Calculated properties

Ge5Si (Imm2), -1% uniaxial strain along [100] by DFT (PBEsol) => E<sub>strained</sub> − E<sub>unstrained</sub> 0.938 meV atom⁻¹, stress along the uniaxial loading direction (positive for tension) -1.341 GPa
tetragonal Nb1 Re1 W2 (P4mm) by DFT (PBEsol) => bulk modulus 304 GPa